1. PbS₂ [Pnnm]: optB88-vdW softest optical mode frequency at q = 0 (negative if unstable) -28.31 cm^-1
2. Sr₂CuZnO₄ [P4/mmm], under biaxial strain of +2% in the (001) plane, other dimensions fixed: DFT-PBEsol (remark: without LO-TO splitting) highest Γ-point phonon frequency 741 cm^-1
3. Tl₂GaAl₂N₅ [I-4m2]: DFT-PBEsol calculated bandgap energy 0.00 eV
4. InGaAl₂Sb₂As₂ [Cm], +1.2% uniaxial deformation along [010]: DFT-PBEsol calculated lowest direct bandgap 0.227 eV
5. CdZnSSe [R3m], -3% uniaxial deformation along [0001]: Stillinger-Weber (force field) atomic volume 23.2 Å3/atom
6. YTiInAl [P4mm]: PBEsol+DMFT (remark: not the ground state) maximum long-time d-shell magnetic moment in the paramagnetic phase 0.653 Bohr magnetons, largest equal-time local magnetic moment of any d shell 1.754 Bohr magnetons, quasiparticle mass renormalization 1.570
7. MgThI₄Br₂ [C2/m]: rVV10 (remark: doubtful) effective mass of electrons 1.33 m_e
8. NbP2 [C2/m], +1% biaxial strain in the (001) plane: AM05 atomic volume 15.7 Å3/atom